Calculated properties

Compound; Space group; System; Functional; Result
SrNiIn; No. 62; lattice fixed to that of SrPtIn; r2SCAN+rVV10; density of states within about 0.4 eV of the Fermi energy 0.665 states/eV per atom
CrCoPt6; No. 99; -1% equibiaxial strain in (001); HSE; "density of states within about 0.4 eV of the Fermi energy 0.599 states/eV per atom; largest local spin magnetic moment μ_spin 3.490 Bohr magnetons"
Ba3Nb2SnO9; No. 164; -; LDA; density of states within about 0.4 eV of the Fermi energy 0.285 states/eV per atom
Rh4AuMg3; No. 65; -; BEEF-vdW; density of states within about 0.4 eV of the Fermi energy 0.891 states/eV per atom